Tl2ScNpS4 (space group P2/m, no. 10); r²SCAN+rVV10; CBM effective mass: 1.00 m0
CaCrFeC2 (space group I-4m2, no. 119); DFT (r2SCAN); size of the Cr NMR quadrupolar coupling CQ: 26.7 MHz; highest NQR transition frequency for Cr: 13.3 MHz; electric field gradient Vzz at Fe: 3.86 ×10²¹ V/m²; asymmetry parameter η of the Fe EFG tensor: 0.00; electric field gradient Vzz at C: 1.95 ×10²¹ V/m²; asymmetry parameter η of the C EFG tensor: 0.50
Na2BaPbCl6 (space group R3); r²SCAN shifted to the HSE06 gap + SOC; RI at 589 nm (polarization ⊥ c): 1.83; refractive index nc at 589 nm: 1.80
Nb5Ir7 (space group Pmm2, no. 25); DFT (r2SCAN); Nb 4d partial density of states at the Fermi level per eV per Nb atom: 1.08; Ir 5d partial density of states at the Fermi level per eV per Ir atom: 0.59
YCoRhSi2 (space group I-4m2, no. 119); DFT (r2SCAN); mean Bader atomic volume of yttrium: 14.4 Å3; mean Bader atomic volume of cobalt: 13.7 Å3; mean Bader atomic volume of rhodium: 19.5 Å3; mean Bader atomic volume of silicon: 14.7 Å3
Mn2Co4Ga2C (space group I4/mmm); DFT (r2SCAN); mean Bader atomic volume of manganese: 10.3 Å3; mean Bader atomic volume of cobalt: 11.7 Å3; mean Bader atomic volume of gallium: 12.8 Å3; mean Bader atomic volume of carbon: 8.3 Å3
Zr6FeZn (space group I4/mmm, no. 139); DFT (r2SCAN) (remark: metallic, and in good metals electrons carry most of the heat); K/G: 2.39; longitudinal sound velocity vL: 4.82 km s⁻¹; transverse speed of sound: 2.50 km s⁻¹; vm: 2.79 km s⁻¹; Debye characteristic temperature: 304 K; lower limit of lattice thermal conductivity: 0.73 W/mK
C4H5IN4O2 (space group P-1, no. 2); r²SCAN + SOC; r²SCAN bandgap including SOC: 2.41 eV
K6ZnBi5 (space group Pmmn, no. 59); r²SCAN+rVV10; Zn 3d partial density of states at the Fermi level per eV per Zn atom: 0.006; Bi 6s partial density of states at the Fermi level per eV per Bi atom: 0.002; Bi 6p partial density of states at the Fermi level per eV per Bi atom: 0.47
VMo3 (space group Immm, no. 71); DFT (r2SCAN); cell volume per atom: 15 Å³/atom
HgC2NH8Br3 (space group P2_1/m, no. 11); r²SCAN+rVV10; n(C 2p) per atom summed over filled states: 3.1; VBM-referenced center of mass of the occupied C 2p partial DOS: -4.18 eV; n(Br 4p) per atom summed over filled states: 5.6; VBM-referenced center of mass of the occupied Br 4p partial DOS: -1.02 eV
Zr2Ru12Si7 (space group P-6, no. 174); DFT (r2SCAN); cell volume per atom: 14 Å³/atom
Rb2LaCeTe4 (space group P2/m, no. 10); r²SCAN+rVV10; n(Ce 4f) per atom summed over filled states: 1.2; VBM-referenced center of mass of the occupied Ce 4f partial DOS: -0.15 eV; n(Te 5s) per atom summed over filled states: 1.7; VBM-referenced center of mass of the occupied Te 5s partial DOS: -10.31 eV; n(Te 5p) per atom summed over filled states: 4.8; VBM-referenced center of mass of the occupied Te 5p partial DOS: -1.96 eV
lead telluride (space group Cm, no. 8); r²SCAN+rVV10 shifted to the HSE06 gap; calculated absorption onset relative to the band gap: 0.42 eV; direct absorption edge (α = 10 μm⁻¹): 1.90 eV; absorption coefficient at 589 nm from direct transitions: 21 per μm; theoretical maximum power conversion efficiency of a 0.5 μm thick solar cell from direct absorption: 22.8 %
C13H11ClF3NO2 (space group P-1); r²SCAN+rVV10; density of states effective mass for electrons: 10 m0; effective density of states at the conduction band edge at 300 K: 8e+20 cm^-3; energy separation between the two lowest conduction bands: 0.08 eV; mh*: 10 m0; hole DOS mass mdh: 9.6 m0; effective density of states at the valence band edge at 300 K: 7.5e+20 cm^-3
Mg3Ir3Zn2B (space group P-62m, no. 189); DFT (r2SCAN); mean Bader atomic volume of magnesium: 5.0 Å3; mean Bader atomic volume of iridium: 22.5 Å3; mean Bader atomic volume of zinc: 16.5 Å3; mean Bader atomic volume of boron: 7.0 Å3
SrScGa2 (space group P4/mmm, no. 123); DFT (r2SCAN); unscreened Drude plasma frequency ħω_p: 4.49 eV; minimum unscreened plasma energy over polarizations: 3.51 eV; lowest volume plasmon energy Ep: 12.62 eV; localized surface plasmon resonance quality factor −ε1/ε2 at 633 nm: 0.14; solar absorptance αs (opaque): 43 %; visible light transmittance of a 10 nm film: 24 %
SrLaZnRuO6 (space group Pc, no. 7); DFT (r2SCAN); modulus of rigidity (G): 61.8 GPa; Young's modulus of elasticity: 164 GPa; Poisson's ratio: 0.33; crystallographic density Dx: 6.56 g/cm³; inverse volume compressibility: 155 GPa; elastic anisotropy index Aᵁ: 0.19
TlNiP3O9 (space group R3, no. 146); r²SCAN+U; formation energy per atom: -2.2 eV/atom
NiPtZn (space group Amm2, no. 38); DFT (r2SCAN); mean Bader atomic volume of nickel: 11.0 Å3; mean Bader atomic volume of platinum: 17.6 Å3; mean Bader atomic volume of zinc: 10.4 Å3
Ni2FeSi (space group P4/mmm); DFT (r2SCAN); spectral reflectance R(λ) at 450 nm: 58 %; spectral reflectance R(λ) at 550 nm: 67 %; spectral reflectance R(λ) at 633 nm: 64 %; spectral reflectance R(λ) at 650 nm: 64 %
C11H12F2N4O3 (space group P2_1, no. 4); r²SCAN+rVV10; mean Bader atomic volume of carbon: 7.5 Å3; mean Bader atomic volume of hydrogen: 5.0 Å3; mean Bader atomic volume of oxygen: 15.0 Å3; mean Bader atomic volume of nitrogen: 15.4 Å3; mean Bader atomic volume of fluorine: 15.8 Å3
bismuth oxyiodate (space group Pca2_1, no. 29); r²SCAN+rVV10; size of the I NMR quadrupolar coupling CQ: 947 MHz; highest NQR transition frequency for I: 284 MHz
WMoCr (space group I4mm, no. 107); DFT (r2SCAN); resistivity × MFP, worst axis: 11.2 ×10⁻¹⁶ Ω m²